First-principles data

W (Fm-3m)
functional: PET-OMat-S (machine-learned potential)
remark: doubtful: the cell is unstable against strain in DFT
single-crystal elastic constant C11: 74.42 GPa
single-crystal elastic constant C12: 373.5 GPa
single-crystal elastic constant C44: -64.74 GPa

bcc Pb
functional: PBE
remark: doubtful: the cell is unstable against strain in DFT
single-crystal elastic constant C11: 24.00 GPa
single-crystal elastic constant C12: 46.04 GPa
single-crystal elastic constant C44: 17.05 GPa

full-Heusler Ni2FeSi
functional: MACE-MPA-0 (machine-learned potential)
single-crystal elastic constant C11: 151.1 GPa
single-crystal elastic constant C12: 187.4 GPa
single-crystal elastic constant C44: 91.16 GPa

V2CoAu (P4/mmm, no. 123)
functional: MACE-MPA-0 (machine-learned potential)
single-crystal elastic constant C11: 186.8 GPa
single-crystal elastic constant C12: 210.1 GPa
single-crystal elastic constant C13: 135.2 GPa
single-crystal elastic constant C33: 203.3 GPa
single-crystal elastic constant C44: 59.94 GPa

CuBiSe2 (R3m, no. 160)
functional: PET-OMat-S (machine-learned potential)
single-crystal elastic constant C11: 39.33 GPa
single-crystal elastic constant C12: 39.27 GPa
single-crystal elastic constant C13: 33.80 GPa
single-crystal elastic constant C33: 66.21 GPa
single-crystal elastic constant C44: -19.82 GPa

Bi3AlO6 (R3, no. 146)
functional: PBE
remark: doubtful: the cell is unstable against strain in DFT
single-crystal elastic constant C11: 137.9 GPa
single-crystal elastic constant C12: 116.7 GPa
single-crystal elastic constant C13: 53.53 GPa
single-crystal elastic constant C33: 89.30 GPa
single-crystal elastic constant C44: 15.13 GPa

Ti2AlSn (P63/mmc, no. 194)
functional: PET-OMat-S (machine-learned potential)
single-crystal elastic constant C11: 82.32 GPa
single-crystal elastic constant C12: 130.5 GPa
single-crystal elastic constant C13: 78.02 GPa
single-crystal elastic constant C33: 157.8 GPa
single-crystal elastic constant C44: 35.65 GPa

Tl2CO3 (P63/mcm, no. 193)
functional: MACE-MPA-0 (machine-learned potential)
single-crystal elastic constant C11: 37.45 GPa
single-crystal elastic constant C12: 44.90 GPa
single-crystal elastic constant C13: 25.07 GPa
single-crystal elastic constant C33: 44.22 GPa
single-crystal elastic constant C44: 7.73 GPa